{"compound": "one K atom on unsupported monolayer h-BN with one missing N atom", "method": "r2SCAN+rVV10", "remark": "not checked against measurements", "permeation barrier through the sheet from the upper side, relative to the adsorption site where the atom lands [eV]": 7.66, "E_b(bottom→top) through the sheet, referenced to the landing site [eV]": 7.66}
{"compound": "amorphous SiO₂ surface bearing 4.1 OH groups per nm²", "system": "tricarbonyl(trimethylenemethane)ruthenium adsorbed on a full inhibitor layer of pivalic acid (bound by tBuCOOH + OH* → C5H9O2* + H2O; 2.8 per nm²), 1.45 nm² cell, gas at 10 Pa", "method": "transition-state theory on optB88-vdW//r2SCAN+rVV10", "remark": "not checked against measurements; one patch of a glass that a learned potential made; the slab has a lower form; with estimated vibrations", "log10(equilibrium coverage) of the molecularly adsorbed species at 250 °C, as a fraction of sites and with reactions neglected": -5.9}